First-principles data

Crystal  Space group  Case  Theory  Remark  Result
tetragonal Sb₃Al₂N₅  I4̄m2  -  DFT-LDA  -  ΔH_f -0.3 eV per atom
tetragonal CuGa₃As₂Se₂  P4̄m2  -  DFT (r2SCAN)  -  density 5.398 g/cc; average distance from each atom to its closest neighbor 2.428 angstrom; lattice parameter a 3.980 angstrom; unit-cell parameter c 11.27 angstrom; mean distance d_avg of the 4 nearest atoms from the Ga site 2.449 angstrom
orthorhombic Mn₂FeNi  Pmm2  at 4 GPa  OFR2  -  volume 10 Å³ per atom
CrB-type zirconium monosilicide  -  -  hybrid DFT (HSE06)  doubtful  mean Fermi speed 5.792 10⁵ m/s